* Rb3Tl3CdF8 (R-3m): r2SCAN shifted to the HSE06 gap refractive index at long wavelengths 1.65, electronic permittivity 2.71, refractive index at 589 nm 1.68, birefringence at long wavelengths 0.003, birefringence at 589 nm 0.007, Abbe number 30
* FrH (Pm-3m): r2SCAN+rVV10 shifted to the HSE06 gap refractive index at long wavelengths 1.90, electronic permittivity 3.62, refractive index at 589 nm 1.98, Abbe number 14, onset of direct absorption at 1 per μm 3.27 eV, calculated onset above band gap 0.01 eV
* Ba2CaF8 (Cm): r2SCAN shifted to the HSE06 gap refractive index at long wavelengths 1.68, electronic permittivity 2.82, refractive index at 589 nm 1.76, birefringence at long wavelengths 0.457, birefringence at 589 nm 0.617, onset of direct absorption at 1 per μm 3.13 eV
* Nb3SeI4Br3 (P3m1): r2SCAN+rVV10 shifted to the HSE06 gap refractive index at long wavelengths 2.81, electronic permittivity 7.92, refractive index at 589 nm 3.20, birefringence at long wavelengths 0.422, birefringence at 589 nm 0.337, onset of direct absorption at 1 per μm 1.49 eV
* Fr2LiPuI6 (Fm-3m): r2SCAN+rVV10 shifted to the HSE06 gap refractive index at long wavelengths 1.88, electronic permittivity 3.52, refractive index at 589 nm 1.92, Abbe number 27, onset of direct absorption at 1 per μm 3.42 eV, calculated onset above band gap 0.50 eV
* MnGaO3 (Cmcm): r2SCAN+U shifted to the HSE06 gap refractive index at long wavelengths 2.06, electronic permittivity 4.23, refractive index at 589 nm 2.12, birefringence at long wavelengths 0.237, birefringence at 589 nm 0.280, Abbe number 21
* BaNiF6 (R-3m): r2SCAN+U shifted to the HSE06 gap refractive index at long wavelengths 1.72, electronic permittivity 2.95, refractive index at 589 nm 1.76, birefringence at long wavelengths 0.016, birefringence at 589 nm 0.020, Abbe number 22
* TaSb3O8 (P1): r2SCAN shifted to the HSE06 gap refractive index at long wavelengths 2.19, electronic permittivity 4.81, refractive index at 589 nm 2.27, birefringence at long wavelengths 0.107, birefringence at 589 nm 0.124, Abbe number 21
* BaZnNpO5 (C2/c): r2SCAN shifted to the HSE06 gap refractive index at long wavelengths 2.00, electronic permittivity 4.01, refractive index at 589 nm 2.06, birefringence at long wavelengths 0.091, birefringence at 589 nm 0.096, Abbe number 25
* chalcopyrite Ga2AsP: r2SCAN shifted to the HSE06 gap refractive index at long wavelengths 3.11, electronic permittivity 9.66, refractive index at 589 nm 3.56, birefringence at long wavelengths 0.003, birefringence at 589 nm 0.006, onset of direct absorption at 1 per μm 2.11 eV
* SrSnB12 (Fm-3m): r2SCAN shifted to the HSE06 gap refractive index at long wavelengths 3.11, electronic permittivity 9.65, refractive index at 589 nm 3.44, onset of direct absorption at 1 per μm 2.60 eV, calculated onset above band gap 1.70 eV, onset of direct absorption at 10 per μm 3.23 eV
* CsTl2LaBr6 (R3): r2SCAN shifted to the HSE06 gap+SOC refractive index at long wavelengths 1.84, electronic permittivity 3.38, refractive index at 589 nm 1.89, birefringence at long wavelengths 0.024, birefringence at 589 nm 0.028, Abbe number 23
* Na2BaMg(PO4)2 (P-3m1): r2SCAN shifted to the HSE06 gap refractive index at long wavelengths 1.63, electronic permittivity 2.66, refractive index at 589 nm 1.64, birefringence at long wavelengths 0.017, birefringence at 589 nm 0.017, Abbe number 76
* Pb2YUS6 (R3): r2SCAN+rVV10 shifted to the HSE06 gap refractive index at long wavelengths 2.69, electronic permittivity 7.22, refractive index at 589 nm 2.97, birefringence at long wavelengths 0.095, birefringence at 589 nm 0.138, onset of direct absorption at 1 per μm 2.46 eV
* RbLiPuCl6 (P-31c): r2SCAN+rVV10 shifted to the HSE06 gap refractive index at long wavelengths 1.69, electronic permittivity 2.85, refractive index at 589 nm 1.73, birefringence at long wavelengths 0.044, birefringence at 589 nm 0.056, Abbe number 22
* NiTi3Sn2(PO4)6 (R3): r2SCAN+U shifted to the HSE06 gap refractive index at long wavelengths 1.88, electronic permittivity 3.53, refractive index at 589 nm 1.94, birefringence at long wavelengths 0.029, birefringence at 589 nm 0.032, Abbe number 21
* KCaBeBr5 (C2/c): r2SCAN+rVV10 shifted to the HSE06 gap refractive index at long wavelengths 1.73, electronic permittivity 3.00, refractive index at 589 nm 1.76, birefringence at long wavelengths 0.013, birefringence at 589 nm 0.014, Abbe number 37
* Li2FeO3 (C2/m): r2SCAN+U shifted to the HSE06 gap refractive index at long wavelengths 2.36, electronic permittivity 5.56, refractive index at 589 nm 2.60, birefringence at long wavelengths 0.579, birefringence at 589 nm 0.764, onset of direct absorption at 1 per μm 2.39 eV
* Ba3Er2Cu2PtO10 (C2/m): r2SCAN shifted to the HSE06 gap refractive index at long wavelengths 2.06, electronic permittivity 4.24, refractive index at 589 nm 2.11, birefringence at long wavelengths 0.119, birefringence at 589 nm 0.146, Abbe number 27
* Cs2YGaI6 (Fm-3m): r2SCAN+rVV10 shifted to the HSE06 gap refractive index at long wavelengths 2.06, electronic permittivity 4.23, refractive index at 589 nm 2.17, Abbe number 12, onset of direct absorption at 1 per μm 3.36 eV, calculated onset above band gap 0.14 eV
* Sr4Sb2S (Cmce): r2SCAN+rVV10 shifted to the HSE06 gap refractive index at long wavelengths 2.74, electronic permittivity 7.53, refractive index at 589 nm 3.86, birefringence at long wavelengths 0.150, birefringence at 589 nm 0.721, onset of direct absorption at 1 per μm 1.81 eV
* BaMgCo2F8 (P-1): r2SCAN+U shifted to the HSE06 gap refractive index at long wavelengths 1.49, electronic permittivity 2.22, refractive index at 589 nm 1.50, birefringence at long wavelengths 0.036, birefringence at 589 nm 0.038, Abbe number 72
* Rb2UOS3 (Immm): r2SCAN shifted to the HSE06 gap+SOC refractive index at long wavelengths 2.39, electronic permittivity 5.69, refractive index at 589 nm 2.57, birefringence at long wavelengths 0.476, birefringence at 589 nm 0.722, onset of direct absorption at 1 per μm 1.43 eV
* TlAcTeO6 (P-31c): r2SCAN shifted to the HSE06 gap refractive index at long wavelengths 1.93, electronic permittivity 3.72, refractive index at 589 nm 1.97, birefringence at long wavelengths 0.065, birefringence at 589 nm 0.071, Abbe number 31